r2SCAN predicts that interstitial Cl in beta-Ga2O3 in C2/m has a shortest Cl–O bond length, q = +3 of 1.53 Å and a shortest Cl–O bond length, q = +2 of 1.59 Å.